- Pb5SnS4Se2 (P-3m1): r2SCAN+rVV10 theoretical electronic band gap 0.32 eV